First-principles data

## Ni-Al compound Ni2Al3 in P-3m1, #164, vacancy-mediated migration of bismuth, from substitutional Bi on the Ni sublattice plus an Ni vacancy, the most stable pair having Bi on an Al site
r²SCAN results
local magnetic moment on Bi in the transition state: 0 μ_B
saddle-point relaxation volume: 19.0 Å^3
nearest bismuth-nickel distance at the transition state: 2.47 Å
nearest bismuth-aluminum distance at the transition state: 2.72 Å

## Al in Fm-3m, Bi migration by the vacancy mechanism, on Al's site, paired with a vacancy of Al
r²SCAN results
local magnetic moment on Bi in the transition state: 0 μ_B
saddle-point relaxation volume: 17.5 Å^3
nearest bismuth-aluminum distance at the transition state: 2.87 Å